First-principles data

According to r2SCAN+rVV10, a bilayer with CdPSe₃ on top of arsenene has an interlayer binding energy of 12.39 meV/Å^2, a d_int of 3.606 Å and an interface dipole of -0.063 eV.